Task: estimate the DFT-r2SCAN result for ordered W$_{0.5}$Mo$_{0.5}$PI in Pmc2$_1$, no. 26.
Answer: N(E) within ~0.4 eV of E$_F$ 0.546 states/eV per atom

Task: estimate the DFT-PBEsol result for ReTaAs$_3$ in Cm, no. 8 ((100) biaxial strain, ε = +2%).
Answer: N(E) within ~0.2 eV of E$_F$ 0.380 states/eV per atom, E$_{strain}$ 11.94 meV atom⁻¹ and average of the two in-plane principal stresses (tension taken as positive) 5.381 GPa